DFT results

* GaGeO₃ [P3̄1m]: HSE (remark: or more) least vertical distance from the electrons' band to the next, near its edge, in HSE06 3 eV
* CaSnO₃ [R3̄]: HSE (remark: or more) least vertical distance from the electrons' band to the next, near its edge, in HSE06 3 eV